DFT results

[PBEsol] Ba2S3 (space group I41md), +1.5% uniaxial strain parallel to [001]: lowest optical-branch frequency at the BZ center (negative for an imaginary mode) = 31.35 cm-1, direction-averaged optical dielectric constant = 5.636, directionally averaged long-wavelength refractive index = 2.374
[GLLB-SC] CaZnO2 (space group P-4m2), biaxially strained by +0.75% in the (001) plane: computed band gap Eg = 2.76 eV
[LAK] HfMoN2 (space group P-6m2) (remark: doubtful: it includes the strain energy of another functional's geometry): ΔHf = -1.00 eV/atom
[r2SCAN] MoSi2-type Hf2Cu (space group I4/mmm) (remark: without LO-TO splitting): maximum zone-center phonon frequency (no LO-TO splitting) = 163 cm-1
[GLLB-SC] Sn2GeSi7 (space group Cm), biaxially strained by -2% in the (010) plane: me* = 0.30 m₀
[r2SCAN] Ba2FeTaO6 (space group P4/mmm), [110] axis strained by -4.5%, remaining dimensions unchanged (remark: not the ground state): electronic DOS in a window of about ±0.2 eV centered on the Fermi energy = 0.155 states/eV per atom, spin polarization around the Fermi energy = -68.23 %, highest spin magnetic moment among all atomic sites = 3.911 Bohr magnetons, E_strain = 31.29 meV/atom, uniaxial stress (+ tensile, − compressive) = -16.47 GPa
[PET-MAD-S 1.6 (machine-learned potential)] PbZnSSe (space group P3m1): bulk modulus K = 21 GPa
[PBE] Na5LiF6 (space group P-3m1): mean atomic volume = 12.3 Å³/atom
[PBEsol] Bi2Te2Se, sheet, strained +2.4% along both in-plane axes: computed band gap Eg = 0.64 eV
[PBEsol] Ta2AsP (space group P-6m2), P-6m2 configuration, 62% heteroatomic pairs: electronic DOS in a window of about ±0.4 eV centered on the Fermi energy = 0.186 states/eV per atom
[WC] Hg2STe (space group P3m1), biaxially strained by -0.5% in the (0001) plane: computed band gap Eg = 0.00 eV
[SevenNet-l3i5 (machine-learned potential)] InAl4P5 (space group R3m), -2% uniaxial strain parallel to [0001]: E_strain = 3.745 meV/atom, uniaxial stress (+ tensile, − compressive) = -2.726 GPa